compound & space group & system & functional & remark & ¹⁷O A$_{iso}$ [MHz] & ¹⁷O dipolar hyperfine coupling T (A∥ = a$_{iso}$ + 2T) [MHz] & N↑ − N↓ in the atom's Voronoi cell [electrons] \\
\hline
monoclinic HfO$_{2}$ & P2$_{1}$/c, monoclinic & substitutional Sn on the Hf site adjacent to substitutional S on the O site, charge -1, spin 1/2, on the O site with 3 Hf at a mean 2.08 Å, about C1 symmetry, nucleus: O with 3 Hf at 2.07 to 2.12 Å, 5.01 Å from the atom with the most spin & PBEsol on HSE06 geometries & this charge is never the stable one & -9.73 & -3.89 & 0.029 \\